Crystal	Space group	Case	Functional	Result
Hf2GeSiO8	I-4m2	-	HSE06@PBE	calculated maximum bandgap in the neighbourhood of the Fermi energy 6.811 eV; calculated energy gap between occupied and unoccupied states 6.811 eV
wurtzite indium(III) nitride	-	(11-20) face, 5.4 Å film	r²SCAN	surface energy σ 1.57 J/m²